Relaxed structures from a DFT study of Te on Sb's site at the Sb core of the 90° Shockley partial in AlSb (F-43m)

They can include metastable forms and reference structures, such as a clean host or a free molecule. Learned potentials proposed many of the starting structures, and made any amorphous part.

The defect in the dipole's cell (Al288Sb287Te, charge -3), relaxed in r2SCAN:
576
Lattice="21.3824 -21.4636 0.0156 23.9224 21.4636 -0.0279 0 0 17.4789" pbc="T T T"
Sb 22.236 -18.341 0.031
Al 24.731 -17.433 0.031
Sb 17.035 -14.786 0.018
Sb 24.625 -14.754 0.022
Al 19.563 -13.876 0.022
Al 27.111 -13.811 0.014
Sb 11.951 -11.202 0.02
Sb 19.55 -11.188 0.02
Sb 27.085 -11.148 0.012
Al 22.079 -10.288 0.018
Sb 22.129 -7.607 0.021
Sb 29.619 -7.608 0.011
Al 9.375 -6.671 0.024
Al 17.092 -6.702 0.013
Al 24.654 -6.696 0.02
Al 32.128 -6.745 0.022
Sb 32.225 -4.091 0.017
Sb 39.491 -4.14 0.017
Sb 9.284 -3.989 0.03
Sb 17.229 -4.023 0.01
Sb 24.796 -4.021 0.019
Al 34.723 -3.195 0.023
Al 4.182 -3.118 0.025
Al 19.798 -3.134 0.02
Al 27.326 -3.099 0.022
Sb 35.157 -0.591 0.029
Sb 20.168 -0.473 0.019
Sb 41.576 -0.486 0.029
Sb 27.624 -0.433 0.027
Al 38.994 0.342 0.024
Al 22.701 0.451 0.025
Al 30.17 0.457 0.023
Sb 38.518 3.014 -0.002
Sb 8.299 3.128 -0.003
Sb 23.017 3.118 0.016
Sb 30.612 3.12 0.01
Sb 15.627 3.264 0.003
Al 25.556 4.03 0.023
Al 33.219 3.973 0.001
Al 41.037 3.985 -0.005
Al 18.121 4.076 0.012
Sb 18.2 6.729 0.006
Sb 25.683 6.709 0.011
Sb 33.285 6.674 0.002
Al 35.849 7.536 -0.004
Al 20.702 7.612 0.005
Al 28.222 7.599 0.017
Sb 20.729 10.277 0.002
Sb 28.263 10.284 0.006
Al 15.731 11.094 -0.008
Al 23.232 11.185 0
Al 30.797 11.18 0.009
Sb 15.719 13.734 -0.009
Sb 23.196 13.858 -0.004
Sb 30.773 13.866 -0.001
Al 18.194 14.676 0
Al 25.703 14.761 -0.003
Sb 25.595 17.435 -0.007
Al 20.548 18.312 -0.003
Sb 3.806 -0.45 0.113
Al 8.665 0.436 0.075
Al 1.257 0.453 0.051
Al 15.088 0.675 0.335
Al 12.727 0.668 1.419
Sb 13.326 -3.897 2.031
Al 13.264 -6.606 2.126
Al 33.874 0.397 2.097
Sb 11.929 3.178 2.069
Al 9.468 7.652 2.13
Sb 18.457 -18.341 2.202
Al 20.966 -17.434 2.211
Sb 20.856 -14.755 2.204
Sb 28.36 -14.713 2.181
Al 15.731 -13.914 2.205
Al 23.368 -13.857 2.204
Sb 15.743 -11.202 2.196
Sb 23.341 -11.179 2.2
Sb 30.826 -11.16 2.175
Al 18.281 -10.292 2.207
Al 25.85 -10.264 2.202
Al 33.341 -10.321 2.187
Al 10.694 -10.249 2.21
Sb 33.34 -7.676 2.195
Sb 18.334 -7.599 2.214
Sb 25.894 -7.592 2.201
Sb 10.711 -7.528 2.204
Al 35.859 -6.874 2.188
Al 20.88 -6.707 2.209
Al 28.407 -6.688 2.197
Sb 35.845 -4.258 2.182
Sb 5.501 -3.99 2.218
Sb 21.024 -4.027 2.218
Sb 28.531 -4.019 2.199
Al 38.273 -3.236 2.209
Al 15.972 -3.074 2.174
Al 23.574 -3.113 2.212
Al 31.053 -3.123 2.198
Sb 37.83 -0.616 2.249
Sb 31.336 -0.46 2.216
Sb 23.892 -0.446 2.234
Al 19.037 0.434 2.234
Al 26.453 0.466 2.241
Al 42.815 0.455 2.178
Sb 34.495 3.036 2.176
Sb 4.601 3.122 2.198
Sb 19.288 3.108 2.198
Sb 26.808 3.133 2.209
Al 37.149 3.842 2.177
Al 21.797 4.021 2.204
Al 29.389 4.002 2.226
Al 7.058 4.087 2.154
Al 14.374 4.157 2.157
Sb 37.119 6.581 2.179
Sb 21.922 6.696 2.192
Sb 29.489 6.695 2.202
Sb 14.443 6.8 2.185
Al 16.961 7.605 2.19
Al 24.438 7.61 2.195
Al 32.048 7.568 2.212
Sb 16.976 10.256 2.189
Sb 24.484 10.289 2.188
Sb 32.084 10.278 2.194
Al 19.475 11.153 2.189
Al 27.005 11.196 2.19
Sb 19.442 13.812 2.19
Sb 26.984 13.878 2.186
Al 21.928 14.741 2.181
Al 29.508 14.79 2.188
Sb 21.818 17.408 2.177
Al 24.3 18.329 2.176
Sb 23.961 21.001 2.188
Al 8.026 -3.038 2.254
Sb 16.541 -0.451 2.268
Al 5.116 0.466 2.272
Sb 7.718 -0.362 2.427
Sb 12.767 -0.404 3.949
Sb 35.077 -0.676 4.156
Sb 14.507 -7.53 4.349
Al 34.679 -3.278 4.346
Al 12.167 -3.004 4.275
Al 39.11 0.4 4.33
Sb 15.539 3.115 4.323
Al 10.728 4.131 4.278
Sb 10.715 6.787 4.301
Sb 22.241 -18.332 4.398
Al 24.74 -17.427 4.398
Sb 17.058 -14.77 4.386
Sb 24.626 -14.752 4.389
Al 19.582 -13.868 4.39
Al 27.124 -13.844 4.381
Sb 11.957 -11.202 4.389
Sb 19.564 -11.185 4.386
Sb 27.09 -11.172 4.381
Al 22.089 -10.285 4.386
Al 29.593 -10.275 4.365
Al 14.481 -10.246 4.372
Sb 22.141 -7.607 4.386
Sb 29.617 -7.616 4.375
Al 17.071 -6.667 4.396
Al 24.663 -6.689 4.385
Al 32.127 -6.75 4.374
Al 9.457 -6.548 4.395
Sb 32.169 -4.101 4.392
Sb 39.501 -4.105 4.401
Sb 17.172 -3.977 4.408
Sb 24.812 -4.017 4.387
Sb 9.488 -3.813 4.404
Al 4.153 -3.125 4.392
Al 19.766 -3.116 4.399
Al 27.341 -3.096 4.393
Sb 3.789 -0.453 4.394
Sb 41.662 -0.463 4.375
Sb 27.709 -0.44 4.408
Al 15.265 0.426 4.425
Al 1.258 0.463 4.383
Al 22.675 0.452 4.432
Sb 23.025 3.119 4.388
Sb 30.662 3.078 4.407
Sb 38.559 3.062 4.356
Sb 8.235 3.265 4.372
Al 33.286 3.892 4.41
Al 18.046 3.999 4.371
Al 25.564 4.035 4.39
Al 41.075 4.007 4.357
Sb 33.316 6.617 4.397
Sb 18.166 6.67 4.37
Sb 25.694 6.719 4.378
Al 35.863 7.539 4.367
Al 20.672 7.577 4.375
Al 28.234 7.619 4.378
Al 13.21 7.659 4.367
Sb 20.714 10.247 4.37
Sb 13.209 10.305 4.368
Sb 28.289 10.312 4.371
Al 15.732 11.128 4.374
Al 23.216 11.17 4.371
Al 30.827 11.228 4.37
Sb 15.717 13.771 4.375
Sb 23.185 13.844 4.367
Sb 30.841 13.935 4.365
Al 18.197 14.703 4.376
Al 25.69 14.752 4.367
Sb 25.575 17.426 4.365
Al 20.569 18.326 4.363
Sb 20.125 -0.454 4.479
Al 30.306 0.392 4.522
Al 8.829 0.676 4.71
Al 11.185 0.662 5.796
Sb 11.904 3.18 6.446
Sb 30.834 -11.163 6.544
Sb 13.315 -3.896 6.549
Sb 38.008 -0.477 6.544
Al 14.396 4.051 6.521
Sb 14.427 6.721 6.538
Al 9.476 7.642 6.501
Sb 19.449 13.799 6.548
Sb 26.972 13.862 6.549
Al 29.494 14.767 6.543
Sb 18.454 -18.337 6.584
Al 20.967 -17.436 6.587
Sb 20.857 -14.755 6.58
Sb 28.358 -14.705 6.582
Al 15.773 -13.872 6.569
Al 23.371 -13.858 6.577
Sb 15.761 -11.174 6.554
Sb 23.341 -11.179 6.573
Al 10.695 -10.25 6.572
Al 18.299 -10.283 6.569
Al 25.85 -10.264 6.562
Al 33.342 -10.294 6.564
Sb 18.35 -7.599 6.564
Sb 25.894 -7.592 6.568
Sb 33.345 -7.647 6.563
Sb 10.709 -7.532 6.576
Al 35.858 -6.81 6.568
Al 20.892 -6.709 6.569
Al 28.409 -6.687 6.557
Al 13.259 -6.607 6.555
Sb 35.829 -4.171 6.566
Sb 5.475 -4.021 6.566
Sb 21.037 -4.034 6.568
Sb 28.542 -4.024 6.571
Al 38.254 -3.151 6.558
Al 7.988 -3.062 6.569
Al 23.585 -3.119 6.572
Al 15.927 -3.042 6.615
Al 31.04 -3.048 6.566
Sb 23.933 -0.456 6.583
Sb 31.738 -0.494 6.585
Al 18.814 0.443 6.646
Al 35.396 0.364 6.584
Al 4.899 0.456 6.622
Al 26.468 0.465 6.571
Al 42.849 0.463 6.565
Sb 34.704 3.004 6.571
Sb 4.59 3.134 6.575
Sb 19.255 3.1 6.564
Sb 26.815 3.135 6.568
Al 37.249 3.946 6.558
Al 21.778 4.007 6.563
Al 29.392 4.017 6.566
Al 7.058 4.096 6.583
Sb 21.914 6.685 6.558
Sb 29.487 6.707 6.561
Sb 37.173 6.654 6.553
Al 16.941 7.575 6.551
Al 24.431 7.601 6.557
Al 32.044 7.581 6.556
Sb 16.971 10.232 6.551
Sb 24.478 10.279 6.553
Sb 32.082 10.287 6.552
Al 19.471 11.138 6.553
Al 26.999 11.183 6.552
Al 21.931 14.745 6.552
Sb 21.825 17.417 6.551
Al 24.309 18.338 6.556
Sb 24.017 21.018 6.57
Sb 7.387 -0.439 6.666
Sb 16.204 -0.368 6.787
Sb 11.153 -0.428 8.307
Al 11.799 -3.03 8.636
Al 30.28 0.388 8.622
Al 10.74 4.117 8.644
Al 14.49 -10.28 8.744
Al 29.596 -10.273 8.728
Sb 14.539 -7.581 8.717
Sb 29.619 -7.612 8.739
Al 32.127 -6.749 8.745
Sb 32.191 -4.097 8.744
Sb 39.49 -4.117 8.72
Sb 17.229 -4.021 8.749
Al 27.336 -3.094 8.743
Sb 27.686 -0.437 8.748
Al 39.137 0.408 8.738
Al 22.696 0.451 8.748
Sb 8.298 3.13 8.736
Sb 23.015 3.119 8.748
Sb 30.656 3.074 8.731
Sb 15.624 3.264 8.741
Al 33.28 3.893 8.723
Al 25.555 4.031 8.742
Al 18.118 4.077 8.749
Sb 33.312 6.619 8.722
Sb 18.198 6.73 8.74
Sb 25.681 6.71 8.743
Sb 10.706 6.772 8.686
Al 35.859 7.542 8.735
Al 13.211 7.629 8.721
Al 20.701 7.609 8.742
Al 28.219 7.604 8.741
Sb 13.207 10.284 8.726
Sb 20.731 10.272 8.738
Sb 28.262 10.288 8.739
Al 15.729 11.113 8.731
Al 23.233 11.186 8.738
Al 30.796 11.183 8.736
Sb 15.716 13.759 8.728
Sb 23.199 13.857 8.736
Sb 30.773 13.869 8.734
Al 18.197 14.691 8.722
Al 25.706 14.763 8.738
Sb 25.6 17.437 8.738
Al 20.56 18.318 8.735
Sb 22.235 -18.337 8.78
Al 24.731 -17.432 8.775
Sb 17.056 -14.76 8.763
Sb 24.625 -14.753 8.764
Al 19.582 -13.861 8.766
Al 27.111 -13.811 8.754
Sb 11.953 -11.198 8.761
Sb 19.56 -11.176 8.761
Sb 27.085 -11.148 8.751
Al 22.087 -10.281 8.759
Sb 22.135 -7.601 8.761
Al 9.376 -6.67 8.763
Al 17.094 -6.7 8.753
Al 24.66 -6.692 8.754
Sb 9.283 -3.989 8.77
Sb 24.805 -4.018 8.765
Al 34.704 -3.276 8.791
Al 4.186 -3.115 8.769
Al 19.799 -3.134 8.755
Sb 20.165 -0.473 8.752
Sb 41.672 -0.469 8.755
Al 8.663 0.438 8.816
Al 1.27 0.459 8.814
Sb 38.564 3.065 8.758
Al 41.079 4.015 8.753
Sb 3.816 -0.447 8.863
Sb 35.128 -0.668 9.05
Al 15.086 0.675 9.073
Al 12.726 0.667 10.159
Sb 13.326 -3.897 10.771
Sb 37.817 -0.632 10.786
Sb 11.929 3.177 10.808
Sb 28.36 -14.712 10.922
Al 15.73 -13.914 10.948
Al 23.369 -13.856 10.947
Sb 15.742 -11.203 10.939
Sb 23.342 -11.178 10.942
Sb 30.825 -11.159 10.913
Al 18.281 -10.292 10.948
Al 25.851 -10.265 10.94
Al 33.34 -10.327 10.933
Al 10.694 -10.248 10.949
Sb 33.345 -7.671 10.924
Sb 25.891 -7.592 10.941
Sb 10.711 -7.528 10.944
Al 20.878 -6.708 10.947
Al 28.406 -6.696 10.919
Al 13.263 -6.606 10.867
Sb 28.523 -4.024 10.948
Al 38.263 -3.256 10.913
Al 15.971 -3.074 10.913
Al 23.566 -3.112 10.943
Al 31.021 -3.097 10.881
Sb 31.331 -0.449 10.936
Al 26.441 0.471 10.922
Sb 4.602 3.123 10.942
Sb 19.288 3.108 10.933
Sb 26.804 3.137 10.926
Al 37.146 3.844 10.934
Al 21.797 4.021 10.938
Al 29.384 4.008 10.907
Al 7.059 4.088 10.896
Al 14.375 4.155 10.897
Sb 37.117 6.582 10.922
Sb 21.922 6.696 10.93
Sb 29.486 6.7 10.919
Sb 14.444 6.798 10.924
Al 16.963 7.602 10.925
Al 24.438 7.61 10.929
Al 32.046 7.57 10.908
Al 9.469 7.651 10.871
Sb 16.979 10.253 10.92
Sb 24.484 10.289 10.926
Sb 32.083 10.279 10.914
Al 19.478 11.151 10.92
Al 27.005 11.196 10.925
Sb 19.445 13.811 10.91
Sb 26.984 13.877 10.926
Al 21.93 14.74 10.92
Al 29.508 14.79 10.926
Sb 21.819 17.408 10.917
Al 24.3 18.33 10.92
Sb 23.955 21.001 10.945
Sb 18.457 -18.341 10.966
Al 20.967 -17.433 10.965
Sb 20.856 -14.755 10.952
Sb 18.333 -7.599 10.954
Al 35.873 -6.892 10.953
Sb 35.828 -4.275 10.964
Sb 5.503 -3.99 10.96
Sb 21.019 -4.027 10.957
Al 8.027 -3.038 10.996
Sb 16.541 -0.452 11.005
Sb 23.884 -0.444 10.954
Al 19.037 0.434 10.969
Al 5.118 0.467 11.023
Al 42.807 0.455 10.958
Sb 34.489 3.038 10.958
Al 33.868 0.401 11.088
Sb 7.719 -0.362 11.17
Sb 12.77 -0.405 12.689
Al 12.168 -3.004 13.015
Al 10.729 4.127 13.018
Sb 10.715 6.784 13.041
Sb 22.245 -18.335 13.145
Al 24.743 -17.426 13.142
Sb 17.033 -14.798 13.131
Sb 24.628 -14.75 13.131
Al 19.562 -13.884 13.134
Al 27.126 -13.841 13.122
Sb 11.953 -11.206 13.13
Sb 19.553 -11.198 13.127
Sb 27.092 -11.166 13.122
Al 14.477 -10.251 13.114
Al 22.079 -10.294 13.127
Al 29.6 -10.277 13.106
Sb 22.134 -7.614 13.126
Sb 29.601 -7.603 13.117
Sb 14.506 -7.534 13.089
Al 32.131 -6.838 13.122
Al 17.068 -6.67 13.137
Al 24.655 -6.694 13.124
Al 9.457 -6.549 13.134
Te 32.199 -4.098 13.133
Sb 39.496 -4.133 13.107
Sb 17.169 -3.979 13.148
Sb 24.795 -4.02 13.125
Sb 9.489 -3.814 13.144
Al 34.783 -3.182 13.141
Al 4.152 -3.128 13.134
Al 19.76 -3.117 13.137
Al 27.316 -3.09 13.123
Sb 3.781 -0.456 13.14
Sb 41.533 -0.481 13.091
Sb 27.624 -0.428 13.126
Al 38.919 0.333 13.083
Al 1.246 0.458 13.141
Al 30.165 0.471 13.133
Sb 38.505 3.013 13.114
Sb 15.542 3.113 13.062
Sb 23.024 3.121 13.123
Sb 30.61 3.129 13.12
Sb 8.236 3.263 13.112
Al 18.05 3.997 13.109
Al 25.562 4.037 13.114
Al 33.22 3.976 13.135
Al 41.033 3.974 13.113
Sb 18.169 6.668 13.107
Sb 25.694 6.719 13.111
Sb 33.286 6.674 13.116
Al 35.852 7.534 13.11
Al 13.211 7.649 13.107
Al 20.675 7.578 13.113
Al 28.234 7.619 13.105
Sb 20.714 10.25 13.107
Sb 13.21 10.295 13.108
Sb 28.288 10.31 13.105
Al 15.739 11.098 13.113
Al 23.218 11.169 13.111
Al 30.827 11.226 13.098
Sb 15.729 13.735 13.121
Sb 23.183 13.843 13.107
Sb 30.841 13.933 13.101
Al 18.202 14.683 13.099
Al 25.689 14.75 13.108
Sb 25.572 17.423 13.108
Al 20.553 18.322 13.094
Sb 35.137 -0.588 13.154
Sb 20.125 -0.454 13.214
Al 15.27 0.424 13.165
Al 22.675 0.454 13.16
Al 8.832 0.674 13.451
Al 11.188 0.661 14.536
Sb 11.907 3.178 15.185
Al 9.475 7.636 15.241
Sb 18.436 -18.36 15.322
Al 20.951 -17.449 15.325
Sb 20.847 -14.767 15.319
Sb 28.357 -14.707 15.322
Al 15.721 -13.924 15.31
Al 23.362 -13.864 15.316
Sb 15.739 -11.211 15.293
Sb 23.336 -11.184 15.312
Sb 30.83 -11.167 15.287
Al 18.279 -10.305 15.309
Al 25.846 -10.267 15.304
Al 33.338 -10.31 15.3
Al 10.694 -10.249 15.312
Sb 33.349 -7.654 15.321
Sb 18.339 -7.616 15.304
Sb 25.886 -7.593 15.309
Sb 10.709 -7.532 15.316
Al 35.871 -6.846 15.308
Al 20.881 -6.718 15.309
Al 28.402 -6.696 15.316
Al 13.259 -6.607 15.294
Sb 35.848 -4.222 15.324
Sb 5.476 -4.027 15.305
Sb 21.025 -4.041 15.307
Sb 28.519 -4.023 15.299
Sb 13.316 -3.896 15.289
Al 38.301 -3.218 15.301
Al 7.988 -3.064 15.309
Al 23.57 -3.121 15.312
Sb 37.897 -0.62 15.315
Sb 23.911 -0.457 15.323
Sb 31.38 -0.447 15.307
Al 33.984 0.318 15.334
Al 42.749 0.426 15.297
Al 26.434 0.481 15.318
Sb 34.475 3.008 15.307
Sb 4.595 3.132 15.314
Sb 19.26 3.101 15.304
Sb 26.793 3.145 15.308
Al 37.119 3.822 15.3
Al 14.399 4.046 15.26
Al 21.784 4.007 15.304
Al 29.358 4.035 15.307
Al 7.061 4.095 15.323
Sb 37.112 6.567 15.293
Sb 14.431 6.715 15.277
Sb 21.916 6.686 15.299
Sb 29.476 6.721 15.3
Al 16.946 7.564 15.291
Al 24.436 7.597 15.298
Al 32.029 7.606 15.297
Sb 16.978 10.218 15.292
Sb 24.479 10.276 15.294
Sb 32.075 10.305 15.292
Al 19.473 11.141 15.292
Al 27.002 11.177 15.293
Sb 19.443 13.803 15.29
Sb 26.972 13.857 15.289
Al 21.925 14.746 15.291
Al 29.495 14.76 15.283
Sb 21.812 17.418 15.287
Al 24.296 18.339 15.292
Sb 23.954 21.013 15.303
Al 31.012 -3.086 15.383
Al 15.928 -3.041 15.356
Sb 7.389 -0.442 15.405
Al 18.821 0.444 15.387
Al 4.902 0.454 15.36
Sb 16.209 -0.368 15.528
Sb 11.155 -0.429 17.046
Al 11.8 -3.03 17.375
Al 10.741 4.114 17.382
Sb 10.706 6.769 17.425
Al 14.486 -10.284 17.481
Al 29.595 -10.271 17.473
Sb 14.538 -7.584 17.455
Al 13.21 7.623 17.457
Sb 13.206 10.277 17.463
